We ran PBEsol on orthorhombic dimolybdenum nitride (Pnnm, No. 58) and found that its density of states within about 0.2 eV of the Fermi energy is 0.603 states/eV per atom, its Drude ħω_p (rms average over x, y and z) is 5.624 eV and its ρ0λ averaged over transport directions is 8.204 10⁻¹⁶ Ω m².